Simulation summary

cubic GaN (110) covered by hexagonal ZrB2 (10-11) by r2SCAN+rVV10 (remark: this method failed a lab check: work of separation) → W_sep 2.87 J/m2
tetragonal Bi2O2Se (103) covered by face-centered cubic Au (111) by r2SCAN+rVV10 (remark: this method failed a lab check: work of separation) → W_sep 0.96 J/m2
WZn on amorphous ZrO2 by r2SCAN with HSE06 band edges (remark: a learned potential made the glass; doubtful) → hole barrier height 3.967 eV
amorphous Si0.9Al0.1O1.67N0.19/4H-SiC by r²SCAN (remark: a learned potential made the glass) → insulator density 2.316 g/cc, optical permittivity of the dielectric 2.297
Pd (111) coating on BaF2 (111) (fluorite type) by r2SCAN+rVV10 with HSE06 band edges → electron barrier height 4.12 eV
amorphous ZrO2/largely disordered MoY interface, with 2 O/nm² at the interface by r²SCAN (remark: a learned potential made the glass; this method failed its lab check) → Φm,eff 3.285 eV
trigonal SnS2 (0001) covered by cubic GaSb (100) by r2SCAN+rVV10 → W_sep 0.29 J/m2, minimum distance across the interface d_min 2.48 angstrom, interfacial dipole -0.66 eV
P-4m2 AlGaAs2(100) [zincblende (110)] on Cc Cu2SnS3(010) by r2SCAN+rVV10 → W_sep 1.79 J/m2, minimum distance across the interface d_min 2.29 angstrom, interfacial dipole -0.45 eV
I41/a BaAu2O4(100) on Pmn21 Cu2HgSiS4(110) by r2SCAN+rVV10 with HSE06 band edges → valence band step from Cu2HgSiS4 to BaAu2O4 -0.80 eV, conduction band step from Cu2HgSiS4 to BaAu2O4 0.57 eV
Pnma Ca2Sn(001) on I4/mmm BaO2(001) by r2SCAN+rVV10 with HSE06 band edges → valence band step from BaO2 to Ca2Sn 2.77 eV, conduction band step from BaO2 to Ca2Sn -0.71 eV
2D heterostructure SiH/WSi2N4 by r2SCAN+rVV10 with HSE06 band edges (remark: this method failed a lab check: barrier for holes) → valence band step from SiH to WSi2N4 -0.099 eV
ZrRu/SiGe (110) stack by r2SCAN with HSE06 band edges (remark: this method failed its lab check) → electron barrier height 0.52 eV, hole barrier height 0.51 eV
La0.5Bi0.5Ga0.25In0.75O3/Ba0.5Pb0.5Zr0.75Ti0.25O3 on La0.5Bi0.5Ga0.25In0.75O3(001) by a dielectric-dependent hybrid + SOC (remark: this method failed a lab check: barrier for electrons) → conduction band step from La0.5Bi0.5Ga0.25In0.75O3 to Ba0.5Pb0.5Zr0.75Ti0.25O3 -0.449 eV
zircon-type ZrSiO4 (110)/orthorhombic Ba5Sb4 (001) stack by r2SCAN+rVV10 with HSE06 band edges → valence band step from Ba5Sb4 to ZrSiO4 -5.38 eV, conduction band step from Ba5Sb4 to ZrSiO4 0.40 eV
F-43m InSb(110) on I4/mcm AgAuF4(110) by r2SCAN+rVV10 with HSE06 band edges → valence band step from AgAuF4 to InSb 1.39 eV, conduction band step from AgAuF4 to InSb -0.82 eV
Ru (0001) coating on Sc2Si2O7 (111) (thortveitite type) by r2SCAN+rVV10 with HSE06 band edges → electron barrier height 2.50 eV